DFT results

α-quartz SiO2(0001) with 9.7 geminal silanols per nm², etch step (*O)2SiF(OH) + HF(g) + HF(g) → (*O)SiF2(OH) + *OH + HF(g) (HF breaking the Si-O back bond, with a second HF as the proton's relay), 1.44 nm² cell by transition-state theory on HSE06-D3(BJ)//r2SCAN+rVV10 (remark: r2SCAN+rVV10 missed its lab check on barriers; a higher saddle may lie on the way; the saddle may be that of another motion) -> lg(k/s⁻¹) at 25 °C, reactant already adsorbed -17.7, lg(k/s⁻¹) at 250 °C, reactant already adsorbed -5.0, lg(k/s⁻¹) at 600 °C, reactant already adsorbed 1.8
wurtzite GaN with Ca on 25% of the cation sites and Ge on 25% of the cation sites, stress-free, one quasi-random Ga24Ca12Ge12N48 cell by DFT-PBEsol (remark: not checked against measurements) -> thickness-mode electromechanical coupling coefficient kt² 4.3 %
single gas-phase pair of neutral O and Ca atoms, lowest-lying state found, unrestricted orbitals by scalar-relativistic CCSD(T) (remark: unlike r2SCAN's) -> N↑ − N↓ at 0.4 Å separation 2, N↑ − N↓ at 0.45 Å separation 2
a-InGaZnO$_{4}$ (cooling rate 3 K/ps), Ga atom (bonded to 5 O at 1.83 to 2.18 Å), pristine, quenched model 5 by HSE06 on r2SCAN geometries (remark: such values missed their lab check; a learned potential made the glass) -> ⁷¹Ga C_Q 12.6 MHz
diamond cubic Si, Sn–vacancy defect pair (Sn$_\text{Si}$–V$_\text{Si}$), total spin moment of 2 μB in the 0 charge state and 1 μB in the -1 charge state by hybrid DFT (HSE06) (remark: it has rearranged away from the named sites; the spin is unsure; such barriers missed their lab check, and real ones can be far lower) -> electron capture barrier from Marcus theory (initial charge state 0) 0.81 eV, Marcus barrier for valence-band hole capture by the -1 charge state 2.04 eV
ZB AlN containing 25% scandium (cation basis), σ = 0, single SQS configuration, Al$_{36}$Sc$_{12}$N$_{48}$ by HSE06 on r2SCAN+rVV10 geometries (remark: this method missed its lab check) -> calculated bandgap (counting any defect levels) 4.19 eV
intermetallic Al$_{3}$Sc (Pm-3m), Al-site Ge (Ge$_\text{Al}$) by LAK + defect scattering theory (remark: not checked against measurements) -> residual resistivity per atomic percent in the dilute limit 1.45 μΩ cm per at.%
bixbyite In$_{2}$O$_{3}$, Ge–N defect pair (Ge$_\text{In}$–N$_\text{O}$), charge +3, spin 1/2, on the In site with 6 O at a mean 2.19 Å, about C1 symmetry, nucleus: Ge with 4 O at 1.84 to 1.93 Å and 1 N at 1.87 Å, part of the defect, 1.87 Å from the atom with the most spin by DD-PBE0 on HSE06 geometries (remark: the isotropic part lacks core polarization) -> ⁷³Ge Fermi contact hyperfine interaction 20.5 MHz, uniaxial part (A∥ − A$_{iso}$)/2 of the Ge-73 hyperfine tensor 0.52 MHz
polar dissociation of an isolated BCl(PH$_{3}$) molecule to BCl⁻ and PH$_{3}$⁺ by electron impact by CCSD(T)//ωB97X-D3(BJ) (remark: not checked against measurements; a ground state's spin is unsure; the neutral has a lower form) -> thermochemical threshold at 0 K 9.94 eV
bismuth grain-boundary diffusion along the CSL Σ5 (310)[001] symmetric tilt boundary in face-centred cubic copper by DFT (r2SCAN) (remark: this method missed its lab check) -> migration energy of the Bi–vacancy pair on Cu sites along [001] 1.70 eV, migration energy of the Bi–vacancy pair on Cu sites along [1-30] 1.86 eV
a-In-Zn-O (cation ratio In:Zn = 1:2), O atom (bonded to 2 In and 1 Zn; 3.07 Å from the defect) at an O vacancy (charge 0; the missing O was bonded to 3 In and 1 Zn; nearest metals In at 1.2 Å, Zn at 2.1 Å, In at 2.3 Å, In at 3.1 Å and In at 3.2 Å) by LAK on r2SCAN geometries (remark: such values missed their lab check; a learned potential made the glass; the structure isn't a minimum in HSE06) -> ¹⁷O quadrupole coupling constant (C_Q) -3.26 MHz
amorphous WO$_{3}$ with 4.1 OH/nm² (model of the native oxide on W), butanal adsorbed, cell footprint 1.46 nm² by optB88-vdW//r2SCAN+rVV10 (remark: not checked against measurements; one patch of a glass that a learned potential made) -> non-dissociative adsorption energy (negative if bound) -1.18 eV
the reaction Ru(C6H6)(chd)* → Ru(cyclo[CH2CHCHCHCHCH])(C6H6)* + H* on Ru(0001) precovered with 7.5 O per nm², 1.59 nm² cell, chd: 1,3-cyclohexadiene by harmonic transition-state theory on rev-vdW-DF2 (remark: this method missed its lab check on clean surfaces' barriers; any barrier to entering the layer is left out; may be too fast, as any rise to the separated fragments isn't counted) -> log₁₀ of the reaction probability per gas-surface collision at 300 °C, without blocking by the layer -2.6
P4mm PbTiO$_{3}$(001) slab between two SrO-terminated SrRuO$_{3}$(001) electrodes held at the same potential, 17 cation planes thick, ending in TiO2, cubic perovskite SrRuO3 strained to fit the film, abrupt single-domain model, with Zr in place of all the outermost cations at its top interface, polarized away from the top interface, planes counted from the interface that the polarization points away from by r2SCAN+rVV10 (remark: not checked against measurements) -> average cation Bader charge in cation layer 13 2.31 e, average cation Bader charge in cation layer 14 1.43 e, average cation Bader charge in cation layer 15 2.30 e, average cation Bader charge in cation layer 16 1.43 e, average cation Bader charge in cation layer 17 2.28 e
a free-standing (011) film of 7 cation layers cut from polar orthorhombic (Pca21) ZrO2, polar axis c, bare by PBEsol on r2SCAN+rVV10 geometries (remark: not checked against measurements; it may have no barrier to the lower form; only metastable) -> vacuum level offset ΔE$_{vac}$ (positive polar face minus negative polar face) -1.48 eV
clean (110) surface of tungsten, reaction MoF6 → MoF4* + F* + F* (in which further bonds part too), 1.13 nm² surface unit cell, gas-phase pressure of 10 Pa by transition-state theory on r2SCAN+rVV10 (remark: this method missed its lab check on sticking probabilities; a higher saddle may lie on the way; a structure isn't fully relaxed; other bonds change too; the saddle may be that of another motion; with estimated vibrations) -> log10 of the net turnover frequency in s⁻¹ at 150 °C, neglecting competing reactions 4.2, log10 of the net turnover frequency in s⁻¹ at 250 °C, neglecting competing reactions 4.2, log10 of the net turnover frequency in s⁻¹ at 350 °C, neglecting competing reactions 4.2, log10 of the net turnover frequency in s⁻¹ at 450 °C, neglecting competing reactions 4.1